DFT results

ordered YTe₀.₂Se₀.₈ (C2/m) / r²SCAN+rVV10 / intensity reflection coefficient at 450 nm 16 % / intensity reflection coefficient at 550 nm 48 % / intensity reflection coefficient at 633 nm 66 % / intensity reflection coefficient at 650 nm 69 %
CoY₃Ge₇ (Amm2) / DFT (r2SCAN) / optical absorption per unit volume of a small spherical particle in water between 400 and 700 nm 13 μm²/μm³ / optical absorption per unit volume of a small spherical particle in water between 700 and 1350 nm 4.2 μm²/μm³
Ga₂ZnIrSr (P4/mmm), 193Ir Mössbauer spectroscopy / DFT (r2SCAN) / chemical isomer shift of Ir relative to iridium metal 0.44 mm/s
MoGd₂O₆ (I4₁/acd) / DFT (r2SCAN) / largest spin magnetic moment in an atom-centered sphere 6.85 Bohr magnetons / relative energy of the lowest-lying non-altermagnetic spin structure (lowest altermagnet taken as zero) -0.9 meV per magnetic atom
Cs3Ag2Br2Cl3 (I4/mmm) / r²SCAN+rVV10 / theoretical band-gap energy 2.39 eV
Y2CuInS4 (Cmcm) / DFT (r2SCAN) / 4d-projected electron count per Y site in the occupied bands 1.8 / 3d-projected electron count per Cu site in the occupied bands 9.7 / DOS-weighted average of E − E_VBM over occupied Cu 3d states -2.29 eV / 5s-projected electron count per In site in the occupied bands 1.9 / DOS-weighted average of E − E_VBM over occupied In 5s states -3.02 eV / 5p-projected electron count per In site in the occupied bands 0.9
CoCu₂Ba₂O₂S₂ (I4/mmm) / DFT (r2SCAN) / S quadrupolar coupling constant CQ (absolute value) 1.66 MHz / maximum sulfur nuclear quadrupole resonance (NQR) frequency 0.952 MHz
GaInTi₄C₂ (P6̄m2) / DFT (r2SCAN) / interband ε2 averaged over 800–2500 nm 24
C₁₀H₁₆N₂O₃S₄ (C2/c) / r²SCAN+rVV10 shifted to the HSE06 gap / direct-transition absorption onset at α = 1 × 10⁴ cm⁻¹ 3.79 eV / theoretical absorption onset energy minus bandgap 0.00 eV / direct-transition absorption onset at α = 10 × 10⁴ cm⁻¹ 3.81 eV / linear absorption coefficient (direct transitions, 589 nm) 0.00 per μm / limiting efficiency of a 0.5-micrometre-thick solar cell based on the direct absorption spectrum 0.3 %
CaLa2GaN (P4/mmm) / r²SCAN+rVV10 / principal EFG component Vzz at the Ca site -7.46 ×10²¹ V/m² / Ca quadrupolar asymmetry parameter ηQ 0.00 / Ca quadrupolar coupling constant CQ (absolute value) 7.36 MHz / maximum calcium nuclear quadrupole resonance (NQR) frequency 1.58 MHz / principal EFG component Vzz at the La site -26.2 ×10²¹ V/m² / La quadrupolar asymmetry parameter ηQ 0.18
EuGeBr₄ (C2) / r²SCAN+rVV10 / Ge quadrupolar coupling constant CQ (absolute value) 14.6 MHz / maximum germanium nuclear quadrupole resonance (NQR) frequency 2.23 MHz
Ni3VSe3S (R3m) / r²SCAN with spin–orbit coupling / MAE/V -0.34 MJ/m³ / E_MAE -0.11 meV per magnetic atom / magnetic polarization J (spin only) 0.22 T
HgSiAsH (P3m1) / r²SCAN+rVV10 shifted to the HSE06 gap / index of refraction at 589 nm for light polarized perpendicular to the c-axis 3.46 / real part of the refractive index for E ∥ c at 589 nm 2.79
Cs₄PaO₁₁C₃ (C2/c) / DFT (r2SCAN) / C–O nearest-neighbor distance 1.25 Å / Pa–O nearest-neighbor distance 1.91 Å / Cs–O nearest-neighbor distance 3.03 Å
ZrMgBi₂O₆ (R3) / DFT (r2SCAN) / C15 1.7 GPa
Nb3Rh4Cu (Pmma) / DFT (r2SCAN) / density of electronic states at εF 0.62 per eV per atom
ordered Hf₀.₂₅Zr₀.₇₅Al₂ (R3m) / DFT (r2SCAN) (remark: metallic, and in good metals electrons carry most of the heat) / B/G ratio 1.17 / longitudinal acoustic velocity 7.06 km s⁻¹ / transverse speed of sound 4.46 km s⁻¹ / vm 4.91 km s⁻¹ / Debye temp. 563 K / lower limit of lattice thermal conductivity 1.3 W/m-K
HgFr₂Po₂ (C2/m) / r²SCAN+rVV10 shifted to the HSE06 gap / long-wavelength limit of the optical refractive index n∞ 2.41 / electronic dielectric constant 5.83 / real part of the complex refractive index at 589 nm 2.90 / static electronic birefringence 0.683 / birefringence (λ = 589 nm) 1.117 / direct-transition absorption onset at α = 1 × 10⁴ cm⁻¹ 1.97 eV
MoCs₂Br₄Cl₂ (C2/m) / hybrid DFT (HSE06) / theoretical Eg^dir 1.37 eV
Ba2Ir2In (Immm) / DFT (r2SCAN) / real part of the dielectric function at 633 nm 2.2 / imaginary part of the dielectric function at 633 nm 17
SnCdTl₂Cl₆ (R3̄) / r²SCAN+rVV10 / energy separation ΔE to the next valence band 1.22 eV
SrSe (R3m) / r²SCAN+rVV10 / electron DOS effective mass 1.3 m_e / electron effective density of states (Nc) at 300 K 3.8e+19 cm^-3 / energy distance from the lowest conduction band to the next 1.66 eV / hole effective mass mp* 0.60 m_e / valence band DOS mass 1.2 m_e / VB effective density of states at 300 K 3.2e+19 cm^-3
MnZn₄Te₄Se (I4̄) / r²SCAN+rVV10 / me* in the ab plane 0.62 m_e / electron effective mass along c 0.68 m_e
AlMgSr₂ (Fm3̄m) / DFT (r2SCAN) / heat of formation -0.09 eV per atom